First-principles data

1. PtAgCuAl [Pmmm, #47], biaxially strained by +1.6% in the (001) plane: r²SCAN relative change in the (001) interplanar spacing -1.879 %
2. Sc4RuCo [P4/mmm, #123], biaxially strained by +0.5% in the (001) plane: GGA-PBEsol relative change in the (001) interplanar spacing -0.540 %
3. RuCoSi [P4/nmm, #129], biaxially strained by -1.5% in the (001) plane: GGA-PBEsol relative change in the (001) interplanar spacing 1.275 %
4. Ba2CaRuSe6 [I4/m, #87], biaxially strained by -2.4% in the (001) plane: r²SCAN relative change in the (001) interplanar spacing 1.195 %
5. TiTa4Fe5 [P4/mmm], -2.4% biaxial strain in the (001) plane: GGA-PBEsol relative change in the (001) interplanar spacing 2.634 %
6. Pt6AgAu [P4/mmm], +1.5% biaxial strain in the (001) plane: r²SCAN relative change in the (001) interplanar spacing -2.088 %
7. Ta2VO6 [P42/mnm], +3% biaxial strain in the (001) plane: r²SCAN (remark: not the ground state) relative change in the (001) interplanar spacing -1.924 %
8. Nb5Mn4Ru [P4/mmm], +1% biaxial strain in the (001) plane: r²SCAN relative change in the (001) interplanar spacing -0.624 %
9. Ti2CuAl2 [I4mm], -2% biaxial strain in the (001) plane: r²SCAN relative change in the (001) interplanar spacing 2.514 %
10. TaNbCo4Mo2 [P-4m2, #115], biaxially strained by +0.5% in the (001) plane: r²SCAN relative change in the (001) interplanar spacing -0.721 %
11. HfTiZr4Si4 [P4/m, #83], biaxially strained by -1% in the (001) plane: r²SCAN relative change in the (001) interplanar spacing 0.840 %
12. Hf2TiRu [P4/mmm, #123], biaxially strained by +1.5% in the (001) plane: r²SCAN relative change in the (001) interplanar spacing -1.571 %
13. ordered chalcopyrite ZnSnP2, biaxially strained by -1% in the (001) plane: HSE06 relative change in the (001) interplanar spacing 0.949 %
14. MgCdZn2S4 [I-42m, #121], biaxially strained by +0.75% in the (001) plane: HSE06 relative change in the (001) interplanar spacing -0.938 %
15. SmB5C [P4mm, #99], biaxially strained by +1% in the (001) plane: GGA-PBEsol relative change in the (001) interplanar spacing -0.141 %
16. Ba2CoAuN [P4/mmm, #123], biaxially strained by +0.5% in the (001) plane: r²SCAN relative change in the (001) interplanar spacing -0.112 %